Computed values

Task: estimate the PBEsol+DMFT result for CaRu2C2 (space group #70).
Answer: largest lasting moment of a d shell in the paramagnet 0.030 μB, largest instantaneous moment of a d shell 1.486 μB and mass enhancement of the quasiparticles 1.069

Q: What does PBEsol+DMFT give for VGaFe2 (space group #123) (on the lattice of VGaRu2)?
A: The largest lasting moment of a d shell in the paramagnet is 0.580 μB, the largest instantaneous moment of a d shell is 1.924 μB and the mass enhancement of the quasiparticles is 1.830.